| formula | case | method | remark | result |
|---|---|---|---|---|
| amorphous In-Ga-Zn oxide (In:Ga:Zn = 3:1:2) | In atom (bonded to 6 O at 2.08 to 2.36 Å), defect-free, quenched sample 6 | DFT (r2SCAN) | such values missed their lab check, which had only other elements; a learned potential made the glass | ¹¹⁵In NQCC (C_Q) 204 MHz; asymmetry parameter of the nuclear quadrupole interaction 0.33 |
| gas-phase ion-pair formation e⁻ + Ti(MeCp)Br3 → TiBr3⁻ + MeCp⁺ + e⁻ | - | r²SCAN-D4//ωB97X-D3(BJ) | not checked against measurements; a ground state's spin is unsure | thermodynamic threshold energy at 0 K 9.04 eV |
| surface reaction SiCl2F* → SiCl2* + F* on the Si-terminated MnP-type RhSi(011) surface (axes b < a < c) | - | harmonic transition-state theory on optB88-vdW//rev-vdW-DF2 | the same calculation in rev-vdW-DF2 missed its lab check on barriers | log10(kf/s⁻¹) at 200 °C 9.3; log10(kf/s⁻¹) at 300 °C 9.9; log10(kf/s⁻¹) at 400 °C 10.3; log10 of the site-normalized backward rate constant in s⁻¹ at unit coverages, 300 °C 5.5 |
| gaseous ScH3 | name: scandium trihydride | ωB97X-D3(BJ) | - | distance from central Sc to ligand H 1.818 Å; bond angle ∠(H–Sc–H) 120 deg |
| CoCl2(10-14) facet | ligand transfer Cl* + HCOOH → HCOO* + HCl, which hands HCOO to a top Co atom (originally bonded to 5 Cl), 1.49 nm² cell | RPBE//r²SCAN+rVV10 | r2SCAN+rVV10 missed its lab check on barriers | activation energy from the adsorbed state 1.14 eV; transition-state energy vs. reactants at infinite separation 0.91 eV; barrier for the reverse step, starting from the adsorbed products 0.10 eV; overall barrier height with desorption, max(Ej − Ei) for state j after state i 1.14 eV |
| decomposition of the SiN adsorbate to N and Si adatoms on silicon-terminated tetragonal MoSi2(112) | - | RPBE//rev-vdW-DF2 | the surface itself rearranges; the saddle has no imaginary mode on a rigid slab | forward barrier Ea,fwd, referenced to the adsorbed reactant 0.52 eV |
| gas-phase reaction AlH2(Me-amd) → AlH + HMe-amd | HMe-amd: N,N'-dimethylacetamidine, Me-amd: N,N'-dimethylacetamidinate | PBE0-D3(BJ) | not checked against measurements | enthalpy change for the reaction at 298 K 310.4 kJ mol⁻¹; reaction entropy change, ΔSr, at 298 K and 1 bar 144 J/(mol K) |
| atomic fluorine occupying a subsurface interstice of aluminum/scandium-terminated Al3Sc(111) | 1.1 F atoms/nm², most stable site 2.15 to 4.3 Å deep | rev-vdW-DF2 | this method missed its lab check on pure metals | fluorine incorporation energy for μ_F = E(HF) − ½ E(H2) (gas-phase references, negative if exothermic) 0.33 eV; energy relative to the adsorbed state F* 2.13 eV |